First-principles data

rhombohedral Sn$_{2}$GeSiO$_{6}$ (R3) / AM05 / hole mass (harmonic mean over directions): 0.503 m_e